Calculated properties

The reaction Si-H* + Sb(OEt)3 → Si-Sb(OEt)2* + EtOH (ligand exchange on a hydrogen-ended surface) on Si(100)-(2×1) with H-Si-Si-H surface dimers (in-plane supercell area 1.18 nm²) was studied in RPBE//r2SCAN+rVV10 (remark: not checked against measurements; includes a rearrangement after desorption), where its energy cost of desorbing the gaseous product from the surface equals -1.10 eV.

The reaction B-O-H* + Ti(OMe)4 → B-O-Ti(OMe)3* + MeOH (next cycle's ligand exchange; following O-H* + BCl3 → O-BCl2* + HCl and then O-BCl2* + H2O → O-BCl(OH)* + HCl and then O-BCl(OH)* + H2O → O-B(OH)2* + HCl; the grafted B is bonded to one O of the surface) on SiO2(101) (α-cristobalite, 4.9 single silanols/nm²) (A_cell = 1.63 nm²) was studied in r2SCAN+rVV10, where its position of the slab's highest filled level on the vacuum scale following the reaction and release of any volatile product equals -6.90 eV, its slab LUMO energy relative to vacuum after the reaction step (any gaseous product removed) equals -2.49 eV and its reaction-induced change in the cell's outward surface dipole, with any gaseous byproduct removed, relative to the surface before the step equals 0.27 e Å.

Within DFT (r2SCAN), interstitial C in rhombohedral LaAlO3 (R-3c) is found to have a closest carbon–oxygen distance, charge state -2 of 1.43 Å.

An ordered monolayer of the thiol C8H18S (R-SH → RS* + ½ H2, R = octyl) on pristine (001) surface of β-Mo2N (3.69 molecules/nm², 2 per cell) was studied in rev-vdW-DF2 (remark: this kind of calculation missed its lab check; r2SCAN+rVV10's magnetism here may be an artefact; such changes were mostly too negative), where its work function difference (coated minus uncoated) equals -0.99 eV.

Within binary-encounter-Bethe (BEB) theory on G0W0 levels//ωB97X-D3(BJ), gaseous NbCl5(NH3) (name: amminepentachloroniobium) (remark: not checked against measurements) is found to have a total ionisation cross section σ_ion for 100 eV electrons of 24.2 Å², a total ionisation cross section σ_ion for 200 eV electrons of 18.8 Å², a total ionisation cross section σ_ion for 500 eV electrons of 10.8 Å² and a total ionisation cross section σ_ion for 1000 eV electrons of 6.47 Å².

Within rev-vdW-DF2, an ordered monolayer of the thiol C4H10S (R-SH → RS* + H*, R = butyl, H* on a surface anion) on pristine MgO(100) (3.79 molecules/nm², 1 per cell) (remark: protons moved, so the layer isn't quite the equation's product) is found to have a no. of gauche bonds in tails of 0 per cell, an average number of molecule–surface bonds of 1 per molecule and a d(S_mol–Mg_surf) of 2.82 Å.

Within ωB97X-D3(BJ), the transition state of the gas-phase ligand exchange ReF6 + Zn(C2H5)2 → Re(C2H5)F5 + Zn(C2H5)F (doublet path) is found to have a modulus of the imaginary frequency ω‡ of 117 1/cm, a Hirshfeld group charge Q of the atoms originating from the first reactant of -0.05 e and a summed atomic spin populations Σρ_spin of the reactant 1 fragment of 1.00.

Within DFT (r2SCAN), a P antisite on the In site in ZB indium monophosphide (charge +1, Td symmetry, atom: the defect's P, with 4 P as neighbours) (remark: the structure changed as it relaxed; the cell may be too small) is found to have a largest principal self-force constant with all other atoms frozen of 7.98 eV/Å², an on-site force constant along the intermediate principal axis (all other atoms fixed) of 7.92 eV/Å² and an on-site force constant along the softest direction (all other atoms fixed) of 7.86 eV/Å².

initially bare GaAs(110), after adsorbing 13.3 F per nm² (1.35 nm² cell) was studied in r2SCAN+rVV10 (remark: a rebuilt layer, which a real surface needn't reach; this method missed its lab check on level shifts), where its valence-band maximum (VBM) of the upper half-slab on the absolute vacuum scale equals -7.09 eV and its LUMO energy of the top half of the slab with respect to the vacuum level equals -5.83 eV.

an added La atom in a-Ru46W28N26 (inserted into the largest voids, then relaxed, average over sites) was studied in RPBE on r2SCAN geometries (remark: the same calculation in r2SCAN missed its lab check; a learned potential made the glass; a lower path may be missing; single hops understate the barrier to diffusion), where its activation energy of the lowest-barrier elementary jump equals 2.96 eV.

Within DFT (r2SCAN), Si2N2O (Cmc21) (sinoite structure, axes c < b < a, in tension along [001], other stresses relaxed) (remark: not checked against measurements) is found to have an engineering tensile strain at peak stress of 20 %.

Within PBEsol on rescaled r2SCAN geometries, cleavage fracture on a (10-10) plane decorated with Cl_N substitutional defects in tantalum(III) nitride (P-6m2) (WC prototype, Cl coverage 2.95 nm⁻², i.e. 1 Cl per 4 primitive in-plane cells, charge-neutral supercell, cut through an interplanar gap of 1.70 Å, one face N-terminated and the other Ta-terminated) (remark: not checked against measurements; may be of another magnetic state) is found to have a change in work of separation per Cl solute atom vs. the undoped crystal, without surface relaxation of -4.71 eV, a maximum traction under rigid separation (estimated at the r2SCAN peak-traction opening) of 50.5 GPa and a peak traction change Δσ_max/σ_max,0 relative to the pure crystal (estimated at the r²SCAN peak opening) of -19.7 %.

an isolated pair of neutral Re and Ir atoms (lowest electronic state found, relative to the separate atoms) was studied in scalar-relativistic Hartree-Fock (remark: not checked against measurements), where its pair potential V(r) at r = 0.45 Å equals 7600.3 eV, its pair potential V(r) at r = 0.5 Å equals 5339.6 eV, its pair potential V(r) at r = 0.6 Å equals 2696.9 eV, its pair potential V(r) at r = 0.7 Å equals 1474.7 eV, its pair potential V(r) at r = 0.8 Å equals 842.5 eV and its pair potential V(r) at r = 0.9 Å equals 494.8 eV.

the product complex of the gas-phase protolysis NiCp(NO) + HCl → NiCl(NO) + CpH (spin-zero state) was studied in ωB97X-D3(BJ) (remark: spin-contaminated), where its S − ΣS(free reactants) at 298 K, 1 bar equals -100.1 J/(mol K), its Hirshfeld group charge Q of the atoms originating from the first reactant equals 0.29 e and its absolute value of the total spin population summed over the first reactant's atoms equals 0.05.

A surface Al atom (bonded to H and 3 N; 0.1 Å above the adsorbate-free surface's top heavy atom) beside reacted SiH3(NMe2) (split into C2H8NSi (on Al and N) and H (on Al)) on clean AlN(10-10) surface (adsorption density 1.08 nm⁻²) was studied in PBEsol ΔSCF on r2SCAN+rVV10 geometries (remark: its lab check passed, but had no case like this; other products may be lower), where its E_B(Al 2p3/2) − E_B(substrate Al 2p3/2) equals 0.48 eV.

Within BEEF-vdW on rescaled rev-vdW-DF2 geometries, Si-terminated IrSi(011) with one Ir atom 0.6 Å below the surface replaced by Rh (shortest axis b, longest axis c) (remark: the same calculation in rev-vdW-DF2 missed its lab check on pure metals) is found to have a reaction energy ΔE for host + Rh(s) → Rh-substituted host + Ir(s) of -0.32 eV and an E_seg (vs. equivalent site 3.5 Å deep, negative when this site is preferred) of 0.00 eV.

Within DFT (r2SCAN), one S atom captured by the N monovacancy in dititanium nitride (P4_2/mnm) (sulfur with 6 Ti in its first coordination shell) (remark: not checked against measurements; the lowest interstitial has a host atom off its site, which may take a high barrier to reach; in the undisturbed crystal it would dissolve less, bind to vacancies more strongly and perhaps move faster) is found to have an interstitial S–vacancy binding energy without zero-point correction (positive = attractive) of 1.93 eV and a ZPE-corrected binding energy of interstitial sulfur to the vacancy (positive for attraction) of 1.93 eV.

Within r2SCAN with semicore states, a Zn atom (bonded to 4 O at 1.94 to 2.08 Å) in amorphous indium gallium zinc oxide with an atomic ratio of In:Ga:Zn = 1:1:2 (quenched, defect-free, sample ID 7) (remark: such values missed their lab check; a learned potential made the glass) is found to have a ⁶⁷Zn quadrupole coupling C_Q (eQV_zz/h) of 35.6 MHz.

Within DFT (r2SCAN), an O atom (bonded to 3 In and 1 Zn; 2.88 Å from the defect) at interstitial H (charge -1; as a hydroxyl; nearest metals In at 2.4 Å, Zn at 2.5 Å, In at 2.7 Å, In at 2.9 Å and In at 2.9 Å) in non-crystalline In-Zn oxide of metal composition In:Zn = 5:1 (remark: not checked against measurements; a learned potential made the glass; it may ionize in a larger cell; metals trap two of the electrons, and in HSE06 such forms are almost never as stable as charge +1; without the cell's charged background, about 0.2 eV higher per unit of positive charge; with the core hole its sign may differ) is found to have an initial-state O 1s core-level binding energy shift relative to the O average in the defect-free film of -0.10 eV and an initial-state contribution to the O 1s binding energy shift, referenced to the same atom with no defect present of -0.22 eV.

An In atom (bonded to 5 O; 3.84 Å from the defect) at interstitial H (charge -1; as H on metal; nearest metals Ga at 1.5 Å, Ga at 2.4 Å, Ga at 2.8 Å, Ga at 3.1 Å and Ga at 3.3 Å) in amorphous indium gallium zinc oxide with an atomic ratio of In:Ga:Zn = 2:3:1 was studied in LAK on r2SCAN geometries (remark: such values missed their lab check, which had only other elements; a learned potential made the glass; usually not the lowest form at this charge; includes a lasting rearrangement of the glass), where its quadrupole coupling constant C_Q of ¹¹⁵In equals 232 MHz.

Within binary-encounter-Bethe (BEB) theory on G0W0 levels//ωB97X-D3(BJ), gaseous ZnMe(NEtMe) (name: (ethylmethylamido)(methyl)zinc) (remark: this method missed its lab check) is found to have a maximum total ionisation cross section by electron impact of 17.6 Å².

Within r2SCAN on HSE06 geometries, C on O's site next to Li on Ga's site in β-Ga2O3 (C2/m) (charge +1, spin 1/2, on the Ga site with 6 O at a mean 2.00 Å and the O site with 4 Ga at a mean 2.01 Å, about Cs symmetry, nucleus: O with 1 C at 1.39 Å and 1 Ga at 1.90 Å, 1.39 Å from the atom with the most spin, mean of 2 alike) (remark: this charge is never the stable one; in a test radical the isotropic part was over 25% off the all-electron value) is found to have an isotropic part of the ¹⁷O hyperfine tensor of -33.7 MHz and an anisotropic ¹⁷O hyperfine coupling constant b (A∥ = a + 2b) of -15.0 MHz.

a single Cu adatom at a close-packed step on vicinal Nb(110) was studied in transition-state theory on r2SCAN+rVV10 with PBEsol's prefactor (remark: this method missed its lab check on barriers; the program warned about an electronic state; the slab's magnetism may be an artefact), where its single-path rate of terrace migration by hopping at 25 °C equals 1.8e+07 s⁻¹, its single-path rate of terrace migration by hopping at 100 °C equals 1.7e+08 s⁻¹, its single-path rate of terrace migration by hopping at 250 °C equals 2.2e+09 s⁻¹ and its single-path rate of terrace migration by hopping at 400 °C equals 9.1e+09 s⁻¹.

An O atom (bonded to 1 In, 1 Ga and 2 Zn; 2.85 Å from the defect) at an O vacancy holding two H (charge +2; as one H on metal and a hydroxyl; the missing O was bonded to 1 Ga and 3 Zn; nearest metals Zn at 1.8 Å, Zn at 1.9 Å, Ga at 2.2 Å, Zn at 2.9 Å and Ga at 3.3 Å) in amorphous indium gallium zinc oxide with an atomic ratio of In:Ga:Zn = 1:3:2 was studied in DFT (r2SCAN) (remark: not checked against measurements; a learned potential made the glass; without the cell's charged background, about 0.2 eV higher per unit of positive charge; with the core hole its sign may differ), where its initial-state O 1s core-level binding energy shift relative to the O average in the defect-free film equals -0.12 eV and its initial-state contribution to the O 1s binding energy shift, referenced to the same atom with no defect present equals -0.07 eV.

boron interstitial at the coincident-site interface joining the tetragonal polymorph of WSi2(110) to the N-terminated TiN(111) face (A = 0.71 nm² per solute, coincidence lattice of 4:9 surface meshes, azimuthal rotation 0.2°, TiN strained by 1.2% and 0.4%) was studied in RPBE (remark: the same calculation in r2SCAN missed its lab check; an idealized interface, with no sites tried inside the TiN; the fracture surfaces are metastable), where its Δ(2γ_int) per solute atom in the Rice-Wang model, solute on the WSi2 fracture surface (negative = embrittling) equals -0.11 eV.

A Ga atom (bonded to 1 H at 1.83 Å and 4 N at 1.97 to 2.03 Å; bonded to the added H; 3.5 Å into the GaN from the interface at the Ga face (0001) of GaN) at interstitial H (charge -1; 2.9 Å into the GaN from the interface at the Ga face (0001) of GaN) in a stack of epitaxial Al0.25Ga0.75N constrained to the in-plane lattice of its GaN(0001) substrate was studied in HSE06 ΔSCF (remark: atoms' shifts narrowly missed their lab check; one small model of the interface; the alloy is an ordered stand-in), where its Ga 2p CLS vs. the same atom with the defect absent equals -0.70 eV.

the silicon nitride wet-etch step in which water, aided by NH3, cleaves the Si-N bond of the model cluster Si(NH2)(OH)2-NHSiH3 in aqueous solution (associative attack at 1 molar etchant, with 3 more water molecules included explicitly) was studied in ωB97M-V/SMD//B3LYP-D4 (remark: this method missed its lab check), where its ΔG_TS4 relative to the sum of the isolated reactants (H transfer, T = 25 °C) equals 35.6 kJ mol⁻¹, its Gibbs free energy of the fourth intermediate (adduct) relative to the separated reactants at 25 °C equals 20.3 kJ mol⁻¹ and its relative Gibbs energy of the post-reaction complex (25 °C, separated reactants as zero) equals -3.0 kJ mol⁻¹.

interstitial hydrogen in amorphous indium gallium zinc oxide (In:Ga:Zn = 2:1:1) (171-atom supercell, sample 8) was studied in HSE06 (relaxed in HSE06) + transition-state theory with r2SCAN prefactors (remark: a learned potential made the glass; the activation energy is too high, to judge by measurements), where its log10 of the diffusion prefactor in cm²/s (charge +1, 100 to 400 °C) equals -2.2.

An O atom (bonded to 2 In and 1 Ga; 2.82 Å from the defect) at interstitial H (charge -1; as a hydroxyl; nearest metals Ga at 2.4 Å, In at 2.7 Å, In at 2.7 Å, In at 2.9 Å and In at 3.1 Å) in amorphous indium gallium zinc oxide with an atomic ratio of In:Ga:Zn = 4:1:1 was studied in DFT (r2SCAN) (remark: such values missed their lab check; a learned potential made the glass; metals trap two of the electrons, and in HSE06 such forms are almost never as stable as charge +1; includes a lasting rearrangement of the glass), where its ¹⁷O NMR quadrupolar coupling parameter C_Q equals 5.15 MHz and its quadrupolar asymmetry equals 0.35.

Within DD-r2SCAN, Ti at the Hf position paired with an interstitial Li atom in monoclinic hafnium(IV) oxide (P2_1/c) (spin-polarized, total moment 1 μB at charge state 0 and 2 μB at charge state -1) (remark: such values missed their lab check) is found to have a relaxation energy in charge state 0, from the equilibrium geometry of charge state -1 of 0.98 eV, a mean number of phonons emitted (Huang–Rhys factor) on relaxing in charge state 0 from the charge -1 geometry of 17, an effective phonon frequency ħΩ for charge state 0 in the 0/-1 configuration coordinate diagram of 50 meV, a relaxation energy in charge state -1, from the equilibrium geometry of charge state 0 of 0.95 eV, a mean number of phonons emitted (Huang–Rhys factor) on relaxing in charge state -1 from the charge 0 geometry of 18 and an effective phonon frequency ħΩ for charge state -1 in the 0/-1 configuration coordinate diagram of 46 meV.

Within r2SCAN+rVV10 on rescaled rev-vdW-DF2 geometries, outward H diffusion at the (111) surface of ferromagnetic Ni (least tightly bound of 5 adsorbed H per cell (10.5 per nm²), returning to its most stable surface site from its most stable site up to 2.15 Å below, with the others kept on the surface) (remark: not checked against measurements) is found to have an overall energy barrier without zero-point correction of 0.22 eV.

Within ωB97X-D3(BJ), the post-reaction complex of the ligand exchange MoF5 + AlI3 → MoF4I + AlFI2 in the gas phase (S = 1/2) is found to have a Mo-F internuclear distance for the bond broken in going from reactants to products of 4.30 Å, a Mayer bond order of the reaction's scissile Mo–F bond of 0.00, an Al-I internuclear distance for the bond broken in going from reactants to products of 5.08 Å, a Mayer bond order of the reaction's scissile Al–I bond of 0.00, a Mo-I bond distance (bond that forms during the reaction) of 2.56 Å and a molybdenum-iodine bond order from Mayer analysis for the bond that the reaction forms of 1.33.